Calculated properties

formula & system & method & remark & phonon frequency at 50% thermal conductivity accumulation [THz] & cutoff phonon mean free path for 50% accumulation of κ_lat [nm] \\
\hline
GaN & Ni_Ga, defect charge -1, spin moment 2 μB, concentration 1·10²⁰ cm⁻³, RTA solution at T = 300 K, neglecting scattering by free electrons and holes & PBEsol (partly with r2SCAN force constants) + T-matrix and Boltzmann transport & the same calculation in r2SCAN missed its lab check on dopants that give free carriers; the defect's scattering is probably a little low; leaves out scattering by the defect's spin or reorientation; from a small supercell, whose images affect the defect strongly; sensitive to a small gap between the defect's levels & 2.5 & 220 \\